DFT results

Ni4PdPt3 (I4/mmm) by PBEsol → mean atomic volume 12.8 Å3/atom
titanium monosulphide (TiS) (P6_3/mmc), (10-10) biaxial strain, ε = -2.4% by HISS (remark: without LO-TO splitting) → top zone-centre optical mode 381 cm-1
Ba2O3Zn (Immm) by r2SCAN (remark: without LO-TO splitting) → top zone-centre optical mode 458 cm-1
orthorhombic diantimony triselenide (Pnma), ε_[001] = -1%, uniaxial by rVV10 → theoretical band gap 0.72 eV [observed: unstrained Sb2Se3 (orthorhombic, Pnma): band gap 1.2 eV (0 K, approximate)]